Calculated properties

At the optB88-vdW//rev-vdW-DF2 level, CH3N(CH3)CH(O)CHN(CH3)CH3 on Co(0001) (remark: the same calculation in rev-vdW-DF2 missed its lab check) shows a formation energy with CH4(g), NH3(g), H2O(g) and H2(g) as reference species of 5.15 eV.
According to ωB97M-V//ωB97X-D3(BJ), the gas-phase dissociation GaMe2Br⁻ → GaMe2 + Br⁻ (remark: not checked against measurements) has a 0 K dissociation energy of 1.32 eV.